First-principles data

With r²SCAN, we obtain for cadmium interstitial in amorphous Al2O3 (charge state q = 0, lowest-energy site per supercell, averaged over supercells) (remark: not checked against measurements; a learned potential made the glass) a solution energy with respect to elemental bulk Cd of 2.08 eV and a solution energy relative to a free cadmium atom of 1.01 eV.